crystal  space group  system  functional  remark  result
O atom loss from gas-phase MnOF2⁻ to give MnF2⁻  -  -  ωB97M-V//ωB97X-D3(BJ)  not checked against measurements; unsure, as CCSD(T) disagrees  dissociation energy D_0 4.30 eV
unsupported 6-cation-layer slab model of the brookite TiO2 (100) surface  -  indexing cell 9.2 Å × 5.4 Å × 5.1 Å, O-to-NH substitution density of 1 per 28 Å² per side  HSE06 on r²SCAN+rVV10 geometries  not checked against measurements; sensitive to the arrangement of H; the k-mesh can miss a band edge  E_vac − E_VBM averaged over both surfaces 7.08 eV; electron affinity averaged over both surfaces 3.92 eV; calculated bandgap (counting any surface states) 3.17 eV
gaseous Co(NH2)  -  name: amidocobalt  binary-encounter-Bethe (BEB) theory on Hartree-Fock orbitals with an ωB97M-V threshold  not checked against measurements; Hartree-Fock's electronic state may differ from DFT's; spin-contaminated  electron collisional ionisation rate coefficient in a Maxwellian plasma with kT_e = 2 eV 6e-16 m³/s; electron collisional ionisation rate coefficient in a Maxwellian plasma with kT_e = 3 eV 3.1e-15 m³/s; electron collisional ionisation rate coefficient in a Maxwellian plasma with kT_e = 5 eV 1.3e-14 m³/s; electron collisional ionisation rate coefficient in a Maxwellian plasma with kT_e = 10 eV 5.2e-14 m³/s
gas-phase dissociative ionization e⁻ + n-Si4H10 → SiH3SiHSiH2SiH3 + H⁺ + 2 e⁻  -  parent molecule: tetrasilane  PBE0-D3(BJ)//ωB97X-D3(BJ)  not checked against measurements  thermochemical threshold at 0 K 17.09 eV
a 5-layer stack of WS2 in AbA BcB AbA BaB AcA stacking  -  sites lettered from the bottom, anions in capitals  DFT (LDA)  not checked against measurements  calculated bandgap 0.94 eV
diamond cubic Si  Fd-3m  interstitial C, charge 0, atom: Si with 4 Si at 2.33 to 2.36 Å, 3.3 Å from the defect  r²SCAN ΔSCF  such values missed their lab check; one k-point can split like atoms by about 0.3 eV; the frozen core may make Si's shifts 10 to 20% too large  Si 2p XPS chemical shift relative to the defect-free host -0.24 eV; initial-state Si 2p binding-energy shift with respect to the pristine crystal -0.21 eV; screening contribution to the Si 2p binding-energy shift with respect to the pristine crystal -0.03 eV
Al(EtCp)(CH3) adsorbed on Al-terminated RuAl(100)  -  -  rev-vdW-DF2  -  d(Al_ads–Ru_surf), shortest 2.51 Å; shortest bond between an Al atom of the adsorbate and an Al atom of the surface 2.53 Å; d(C_ads–Al_surf), shortest 2.11 Å; length of the longest Al-C bond within the adsorbed species 2.16 Å; length of the longest C-C bond within the adsorbed species 1.60 Å
CaF2-type nickel disilicide  -  nickel-site niobium (Nb(Ni))  RPBE  not checked against measurements  triply degenerate eigenvalue of the elastic dipole tensor (> 0 for dilatation of the crystal) 12.2 eV
orthorhombic Lu2NiSn6  Cmmm, #65  r2SCAN-relaxed structure, a < c < b  LAK  -  ⟨v_F⟩ 8.73 ×10⁵ m/s
helium–molybdenum neutral-atom pair in isolation  -  different orbitals for different spins, lowest state found  scalar-relativistic r²SCAN  -  mean-square total spin ⟨S²⟩ at a distance of 0.3 Å 6.00; mean-square total spin ⟨S²⟩ at a distance of 0.35 Å 6.00; mean-square total spin ⟨S²⟩ at a distance of 0.4 Å 6.00; mean-square total spin ⟨S²⟩ at a distance of 0.45 Å 2.00; mean-square total spin ⟨S²⟩ at a distance of 0.5 Å 2.00; mean-square total spin ⟨S²⟩ at a distance of 0.6 Å 2.01
monoclinic ScAl7N8  Cm, #8  scandium-site chromium (Cr(Sc)), ordered alloy  DFT-r2SCAN  -  Cr site-projected magnetic moment inside the PAW augmentation sphere, defect charge +2 1.05 Bohr magnetons; Cr site-projected magnetic moment inside the PAW augmentation sphere, defect charge +1 1.83 Bohr magnetons; Cr site-projected magnetic moment inside the PAW augmentation sphere, defect charge 0 2.49 Bohr magnetons; Cr site-projected magnetic moment inside the PAW augmentation sphere, defect charge -1 3.05 Bohr magnetons; Cr site-projected magnetic moment inside the PAW augmentation sphere, defect charge -2 3.44 Bohr magnetons
α-quartz silicon(IV) oxide  P3221, #154  aluminum-fluorine pair (Al(Si)–F(O)), charge 0, atom: O with 1 Si at 1.59 Å and 1 Al at 1.70 Å, 1.7 Å from the defect  r²SCAN ΔSCF  such values missed their lab check  O 1s XPS chemical shift relative to the defect-free host -1.02 eV; initial-state O 1s binding-energy shift with respect to the pristine crystal -0.94 eV; screening contribution to the O 1s binding-energy shift with respect to the pristine crystal -0.08 eV
the gas-phase dissociative electron attachment e⁻ + GaF2I → GaFI + F⁻  -  -  r²SCAN-D4//ωB97X-D3(BJ)  not checked against measurements  thermochemical threshold at 0 K 1.72 eV
antiperovskite La3AlN  Pm-3m  r2SCAN structure  LAK  without dispersion, so weakly bound layers or chains may lie too far apart  Sharvin conductance per unit area through the (001) plane 0.285 ×10¹⁵ S/m²; Sharvin conductance per unit area through the (110) plane 0.297 ×10¹⁵ S/m²; Sharvin conductance per unit area through the (111) plane 0.305 ×10¹⁵ S/m²
the gas-phase dissociation CHF=CF⁻ → CHF + CF⁻  -  parent molecule: 1,2-difluorovinyl radical  ωB97M-V//ωB97X-D3(BJ)  not checked against measurements  dissociation energy D_0 5.97 eV
cleavage of the Ge–O bond by HCl in water for the Ge(OH)F2-OGe(OH)3 cluster model of GeO2  -  1 M pre-complexed etchant, +3 explicit H2O, associative route  ωB97M-V/SMD//B3LYP-D4  this method missed its lab check  electronic energy ΔE of the prereaction complex referenced to the free reactants -61.3 kJ mol⁻¹; electronic energy of TS1 (Ge–Cl bond formation) relative to the isolated reactants -52.5 kJ mol⁻¹; electronic energy of INT1 (adduct) relative to the isolated reactants -89.1 kJ mol⁻¹; electronic energy of the second transition state relative to the separated reactants (Ge-O forms and H transfer) -56.7 kJ/mol; E_elec rel. to isolated reactants (2nd intermediate, adduct) -87.1 kJ mol⁻¹; electronic energy of TS3 (2 H transfers) relative to the separated reactants -59.0 kJ mol⁻¹
solution-phase equilibrium C6H4O2²⁻ + [Cu(H2O)6]²⁺ ⇌ [Cu(C6H4O2)(H2O)2]⁰ + 4 H2O (solvent: water)  -  ligand, in any protonation state: catecholate  ωB97M-V/SMD//B3LYP-D4 with 12 explicit outer waters  this method missed its lab check; the method's mean absolute error on like measurements is 1.8 log units; a ligand is largely a radical, so the oxidation state is only formal  base-10 logarithm of the binding constant K at 25 °C 13.3; standard reaction free energy ΔG° at 25 °C -75.7 kJ mol⁻¹
O at the (10-12)[1-210] symmetric tilt grain boundary in hcp Ru  -  interstitial solute, areal density 2.92 nm⁻²  r²SCAN + Landauer transport  this method missed its lab check on pure metals' clean boundaries; may not be converged  solute-induced increase in specific grain boundary resistance 0.034 fΩ m²; specific resistance 0.578 fΩ m²; R̄ 50.1 %; G/A (Landauer) 0.8677 ×10¹⁵ S/m²
monoclinic indium gallium zinc oxide  P2/m, #10  antisite zinc on the gallium sublattice (Zn(Ga)), row-ordered Ga/Zn, charge state -1  DFT-r2SCAN  -  Bader charge of one Zn atom 0.0 Å from the defect center 1.33 e; q_Bader(O) averaged over 4 atoms 2.0 Å from the defect center -1.29 e; Bader charge of one O atom 2.3 Å from the defect center -1.31 e; Bader charge of one Ga atom 3.1 Å from the defect center 1.93 e; q_Bader(Zn) averaged over 2 atoms 3.2 Å from the defect center 1.34 e; q_Bader(Ga) averaged over 2 atoms 3.3 Å from the defect center 1.92 e
amorphous In-Ga-Zn oxide (In:Ga:Zn = 2:3:1)  -  O atom (neighbours Ga at 1.95 Å (which has 5 O), Zn at 1.99 Å (4 O), In at 2.13 Å (6 O); 3.48 Å from the defect) at an O vacancy (charge 0; the missing O was bonded to 1 In and 2 Ga; nearest metals In at 1.4 Å, Ga at 2.0 Å, Ga at 2.5 Å, Zn at 3.5 Å and Ga at 3.5 Å)  HSE06 on r²SCAN geometries  such values missed their lab check; a learned potential made the glass  ¹⁷O QCC (C_Q) -3.14 MHz; asymmetry parameter of the nuclear quadrupole interaction 0.25
rhombohedral Na2Li5Sn4  R-3m, #166  crystal structure from r2SCAN  HSE06 + Boltzmann transport with a constant relaxation time  the same calculation in r2SCAN missed its lab check on Hall coefficients for a constant mean free path; so anisotropic that a polycrystal's value can lie far from the mean; numerically unsure, as it hardly conducts in one direction  low-field Hall coefficient R_0 for H ∥ a at T = 295 K -0.063 ×10⁻¹⁰ m³/C; ordinary part of the weak-field Hall coefficient at 295 K for H//c (R_H < 0 if electron-like) -2.01 ×10⁻¹⁰ m³/C; direction-averaged ordinary low-field Hall coefficient R_H at 295 K (negative for electrons) -0.712 ×10⁻¹⁰ m³/C
beta-carborundum  -  carbon-site beryllium (Be(C)), 1E20 defects/cm3 of charge +4, Be shifted off its lattice site (interstitial-like, adjacent vacancy), phonon scattering by carriers not included  PBEsol (partly with r²SCAN force constants) + T-matrix and Boltzmann transport  the same calculation in r2SCAN missed its lab check on dopants that give free carriers; may not be converged in the phonon mesh; from a small supercell, whose images affect the defect strongly  κ_L (300 K, defect mass perturbation only) 480 W/(m K)
cubic copper  Fm-3m, #225  Zr replacing Cu at the peak of the γ-surface path for a 1/6[11-2] displacement on (111)  PBEsol on r²SCAN geometries  not checked against measurements  segregation energy at the site closest to the fault plane (negative = bound) -0.141 eV
hydroxylated monoclinic HfO2(-111), with 2.3 terminal OH and 2.3 bridging OH per nm²  -  reaction OH* + aniline → NHPh* + H2O, 1.31 nm² cell, gas at 10 Pa  transition-state theory on optB88-vdW//r²SCAN+rVV10  not checked against measurements; with estimated vibrations  Arrhenius-form activation energy for release of the gaseous product from the surface at 250 °C 0.96 eV; log10 of the desorption rate constant of the gaseous product in s⁻¹ at 250 °C 7.4